AgAl2Co (P4/mmm); DFT (PBE); N(E) within ~0.2 eV of EF: 0.319 states/eV per atom; avg. Fermi velocity vF: 6.846 10⁵ m/s; spin polarisation in the vicinity of the Fermi level: 13.71 %; maximum local spin moment: 0.539 Bohr magnetons
In2Ga2AlP5 (R3m); SevenNet-l3i5 (machine-learned potential); elastic stiffness constant C44: 31.19 GPa
CrSe4Ta3Te4, 2D form; hybrid DFT (HSE06) (remark: not the ground state; doubtful: this k-mesh is coarse for a metal); WF: 5.02 eV
InN6Sc2Y3 (P2/m), neutral vacancy on the scandium sublattice, 24-atom cell, from the pure elements; DFT-LDA (remark: doubtful: it includes the strain energy of another functional's geometry); defect formation energy: 9.57 eV
AlCuNi, (110)-cut slab, about 12 Å thick, with Ga for the outermost Al; DFT (PBEsol); WF: 4.85 eV
TaNb2N3 (P-62m); DFT (PBEsol); N(E) within ~0.4 eV of EF: 0.100 states/eV per atom
MoTe2, sheet; hybrid DFT (HSE06); calculated largest gap near EF: 1.727 eV; calculated HOMO-LUMO gap: 1.727 eV
δ-tungsten mononitride (P-6m2), (11-20) surface, 11.5 Å film; WC; N(E) within ~0.2 eV of EF: 0.500 states/eV per atom
Al6NiRh2Ru3 (C2/m), neutral aluminum-on-ruthenium antisite (8-fold site), 24-atom cell, from the pure elements; AM05 (remark: doubtful: it includes the strain energy of another functional's geometry); defect formation energy: 1.30 eV
CHfN2Ti2 (Imm2), (010) surface, 4.3 Å film; RPBE; WF: 2.41 eV
α-lithium gallate (R-3m), nitrogen dopant on an oxygen site, 1 in 14; mBJ; cell spin magnetic moment: 1 Bohr magnetons; maximum local spin moment: 0.578 Bohr magnetons
Sr2Pt5Cd5 (Amm2), Ba substituting for Sr, 25% Ba; DFT (PBEsol); lattice constant a: 9.150 angstrom; unit-cell parameter b: 5.709 angstrom; lattice parameter c: 9.512 angstrom; average distance from the dopant site to its 19 nearest neighbors: 3.543 angstrom; relative change in volume per atom: 0.890 %
AgIn, (100)-cut slab, about 7 Å thick (on the ordered crystal's own axes), with Sn for the outermost In; DFT (PBE); N(E) within ~0.2 eV of EF: 0.578 states/eV per atom
bcc Fe (Im-3m), (001) surface, 7.0 Å film; optB88-vdW; N(E) within ~0.2 eV of EF: 1.281 states/eV per atom; spin polarisation in the vicinity of the Fermi level: -23.35 %; maximum local spin moment: 2.843 Bohr magnetons
In5PAsSb3 (R3m); DFT (PBEsol) (remark: without LO-TO splitting); highest optical phonon frequency at Γ: 290 cm-1
hafnium titanate (I-4m2), (100) surface, 5.8 Å film; hybrid DFT (HSE06); calculated smallest valence-to-conduction band gap at the same k-point: 4.501 eV
CoGeNiSi (P2_1); DFT (PBE); N(E) within ~0.2 eV of EF: 0.445 states/eV per atom
GeReTi (P31m), neutral germanium-on-titanium antisite, 27-atom cell; DFT (PBE); mean radial displacement of the defect's first coordination shell (positive outward): -0.005 angstrom; largest host-atom relaxation distance: 0.153 angstrom
Ge3Si2Sn (P3m1), neutral tin self-interstitial, 24-atom cell; DFT (PBE); N(E) within ~0.4 eV of EF: 0.281 states/eV per atom
AsSiTa (P4/nmm), neutral silicon-on-tantalum antisite, 24-atom cell, from the pure elements; DFT (PBE); defect formation energy: 4.04 eV
B2GaN6Sc3 (Cm); DFT (PBE); hole effective mass (harmonic mean over directions): 1.048 mₑ
NbO4Ru (Cmmm); DFT (PBEsol); heat of formation: -1.89 eV atom⁻¹
C2FeN2Te2 (C2/m), 2D form, 2 layers; GLLB-SC (remark: doubtful); electron effective mass: 0.69 mₑ
beta-Si3N4 (P63/m), C substituting for N (site 1 of 2), 1 in 16; DFT (r2SCAN); energy of substitution: 3.60 eV